Q: What does DFT-r2SCAN give for a (001) slab of Ir2LuGe2 (P4/nmm) (remark: perhaps lowered by a distortion)?
A: The surface energy is 1.55 J/m².

Q: What does DFT-r2SCAN give for Ir6K3Ge5Si (Imm2)?
A: The shear modulus is 47 GPa and the Young's modulus is 112 GPa.

Task: estimate the DFT-HSE06 result for TiLu2O5 (Cmcm).
Answer: computed band gap 4.87 eV

Q: What does DFT (LDA) give for AlCuPt4 (Cm)?
A: The shear modulus is 83 GPa and the Young's modulus is 226 GPa.

Task: estimate the DFT-r2SCAN result for a (30-32) slab of GaAuMg (P-62m).
Answer: work function 3.96 eV

Task: estimate the DFT-r2SCAN result for Th3SbN3 (P4_2/mnm).
Answer: bulk modulus 110 GPa

Task: estimate the r2SCAN+rVV10 result for HfCr2O8 (P-3m1).
Answer: formation energy -2.31 eV per atom

Task: estimate the r2SCAN+rVV10 result for a (110) slab of Sr4GeTe2 (Cc) (remark: may be polar).
Answer: surface energy 0.66 J/m²

Task: estimate the DFT-r2SCAN result for Ga3Na3Te2O12 (R-3c).
Answer: density 4.44 g/cm³, energy above competing phases 103 meV/atom and cohesive energy 4.17 eV/atom

Q: What does r2SCAN+rVV10 give for the (112) surface of HgBeTe2 (P-4m2)?
A: The ionization energy is 5.22 eV.

Q: What does DFT-r2SCAN give for AcGe3 (R-3m)?
A: The density is 7.79 g/cm³, the energy above competing phases is 118 meV/atom, the cohesive energy is 4.20 eV/atom and the states at Fermi level is 0.45 per eV per atom.

Task: estimate the r2SCAN+rVV10 result for Mo7Sb8S14 (P3).
Answer: formation energy -0.68 eV per atom

Task: estimate the r2SCAN+rVV10 result for Hg2Al2Te5 (C2).
Answer: shear modulus 16 GPa and Young's modulus 41 GPa

Task: estimate the r2SCAN+rVV10 result for spinel Sc2CdSe4.
Answer: bulk modulus 67 GPa

Q: What does DFT-r2SCAN give for Be2Ti4C5 (P-3m1)?
A: The formation energy is -0.79 eV per atom.

Task: estimate the a learned potential, on slabs that it relaxed and DFT didn't result for Ta3HfC4 (Pm-3m).
Answer: mean surface energy of the equilibrium shape, from slabs that a learned potential relaxed and DFT didn't 2.07 J/m², share of the equilibrium shape on its main form of face, from slabs that a learned potential relaxed and DFT didn't 100 %, flatness of the equilibrium shape, from slabs that a learned potential relaxed and DFT didn't 1, elongation of the equilibrium shape, from slabs that a learned potential relaxed and DFT didn't 1 and sphericity of the equilibrium shape, from slabs that a learned potential relaxed and DFT didn't 0.81